DFT results

A Br-for-C substitution in zinc blende CSi (N_defect = 1e20 cm^-3, charge state +3, free-carrier scattering omitted) was studied in PBEsol (partly with r2SCAN force constants) + T-matrix and Boltzmann transport (remark: the same calculation in r2SCAN missed its lab check on dopants that give free carriers; from a small supercell, whose images affect the defect strongly), where its mean phonon-defect scattering rate from the mass change alone (2 THz) equals 0.53 ns⁻¹, its mean phonon-defect scattering rate from the mass change alone (3 THz) equals 3.7 ns⁻¹, its mean phonon-defect scattering rate from the mass change alone (4 THz) equals 21 ns⁻¹, its mean phonon-defect scattering rate from the mass change alone (6 THz) equals 260 ns⁻¹, its mean phonon-defect scattering rate from the mass change alone (8 THz) equals 89 ns⁻¹ and its mean phonon-defect scattering rate from the mass change alone (12 THz) equals 71 ns⁻¹. A Ca-for-Ga substitution in monoclinic Ga2O3 (octahedrally coordinated Ga site, q = -1, defect density 1e20 cm⁻³, without phonon-carrier scattering) was studied in r2SCAN + T-matrix and Boltzmann transport (remark: this method missed its lab check on dopants that give free carriers), where its mean phonon-defect scattering rate from the mass change alone (1.5 THz) equals 0.072 ns⁻¹, its mean phonon-defect scattering rate from the mass change alone (2 THz) equals 0.26 ns⁻¹, its mean phonon-defect scattering rate from the mass change alone (3 THz) equals 1.1 ns⁻¹, its mean phonon-defect scattering rate from the mass change alone (4 THz) equals 7.3 ns⁻¹ and its mean phonon-defect scattering rate from the mass change alone (6 THz) equals 22 ns⁻¹. W on Al's site in alpha-Al2O3 in R-3c (neutral, 3 unpaired electrons, 1e20 defects/cm³) was studied in HSE06 (partly with r2SCAN force constants) + T-matrix and Boltzmann transport (remark: the same calculation in r2SCAN missed its lab check; leaves out scattering by the defect's spin or reorientation), where its mean phonon-defect scattering rate from the mass change alone (2 THz) equals 4.4 ns⁻¹, its mean phonon-defect scattering rate from the mass change alone (3 THz) equals 73 ns⁻¹, its mean phonon-defect scattering rate from the mass change alone (4 THz) equals 550 ns⁻¹, its mean phonon-defect scattering rate from the mass change alone (6 THz) equals 83 ns⁻¹, its mean phonon-defect scattering rate from the mass change alone (8 THz) equals 68 ns⁻¹ and its mean phonon-defect scattering rate from the mass change alone (12 THz) equals 42 ns⁻¹. Within r2SCAN + T-matrix and Boltzmann transport, a Sb-for-In substitution in InP (N_defect = 1e20 cm^-3, charge state +2, free-carrier scattering omitted) (remark: this method missed its lab check on dopants that give free carriers) is found to have a mean phonon-defect scattering rate from the mass change alone (0.5 THz) of 0.00019 ns⁻¹, a mean phonon-defect scattering rate from the mass change alone (1 THz) of 0.0046 ns⁻¹, a mean phonon-defect scattering rate from the mass change alone (1.5 THz) of 0.060 ns⁻¹, a mean phonon-defect scattering rate from the mass change alone (2 THz) of 0.44 ns⁻¹ and a mean phonon-defect scattering rate from the mass change alone (3 THz) of 0.40 ns⁻¹. Within PBEsol (partly with r2SCAN force constants) + T-matrix and Boltzmann transport, substitutional K in C in Fd-3m (defect conc. 1E20/cm3, q = +1, 2 unpaired e⁻, excl. free-carrier scattering) (remark: the same calculation in r2SCAN missed its lab check on dopants that give free carriers; leaves out scattering by the defect's spin or reorientation; from a small supercell, whose images affect the defect strongly; rough, as it relaxed to another structure than r2SCAN's; that move may be an artifact of one k-point; rough, as its distortion may be an artifact of one k-point) is found to have a mean phonon-defect scattering rate from the mass change alone (4 THz) of 0.26 ns⁻¹, a mean phonon-defect scattering rate from the mass change alone (6 THz) of 1.7 ns⁻¹, a mean phonon-defect scattering rate from the mass change alone (8 THz) of 8.1 ns⁻¹, a mean phonon-defect scattering rate from the mass change alone (12 THz) of 150 ns⁻¹, a mean phonon-defect scattering rate from the mass change alone (16 THz) of 110 ns⁻¹ and a mean phonon-defect scattering rate from the mass change alone (24 THz) of 70 ns⁻¹. Within r2SCAN + T-matrix and Boltzmann transport, an In-for-B substitution in c-BN (1 × 10²⁰ neutral defects per cubic centimeter) (remark: this method missed its lab check) is found to have a mean phonon-defect scattering rate from the mass change alone (3 THz) of 2.4 ns⁻¹, a mean phonon-defect scattering rate from the mass change alone (4 THz) of 12 ns⁻¹, a mean phonon-defect scattering rate from the mass change alone (6 THz) of 480 ns⁻¹, a mean phonon-defect scattering rate from the mass change alone (8 THz) of 300 ns⁻¹, a mean phonon-defect scattering rate from the mass change alone (12 THz) of 68 ns⁻¹ and a mean phonon-defect scattering rate from the mass change alone (16 THz) of 58 ns⁻¹. A Mg-for-Zn substitution in OZn (1 × 10²⁰ neutral defects per cubic centimeter) was studied in r2SCAN + T-matrix and Boltzmann transport (remark: this method missed its lab check), where its mean phonon-defect scattering rate from the mass change alone (1.5 THz) equals 0.32 ns⁻¹, its mean phonon-defect scattering rate from the mass change alone (2 THz) equals 0.98 ns⁻¹, its mean phonon-defect scattering rate from the mass change alone (3 THz) equals 8.9 ns⁻¹ and its mean phonon-defect scattering rate from the mass change alone (4 THz) equals 24 ns⁻¹.